- calcium iron fluoride CaFeF6 in P-1, triclinic, element: Li: r2SCAN+U calculated energy gap Eg of the lithium-filled host 4.07 eV
- protactinium vanadium oxide Pa2VO6 in C2/c, monoclinic, element: Li: r2SCAN meta-GGA calculated energy gap Eg of the lithium-filled host 0.08 eV